When Sn2WO5 (C2/m) is calculated with DFT (r2SCAN), the ΔH$_{f}$ is -1.8 eV/atom.
When CuMnRhO$_{4}$ (Imma) is calculated with DFT (r2SCAN), the average volume per atom is 10 A^3/atom.